Simulation summary

Calculations on Ho3 Ni2 Si3 [Cmcm] with DFT (r2SCAN) yield a bulk modulus of 112 GPa.
With DFT (r2SCAN), we obtain for a (20-21)-oriented Al2 Ca1 Pt3 surface [P6/mmm] a surface energy of 1.5 J/m².
Calculations on a (131)-oriented C2 Nb2 Zr1 surface [C2/c] with DFT (r2SCAN) yield a work function of 3.7 eV.
With hybrid DFT (HSE06), we obtain for Ba1 F6 Mg2 [P4/mmm] a calculated least direct gap of 9.53 eV and a calculated band gap with spin-orbit coupling of 9.38 eV.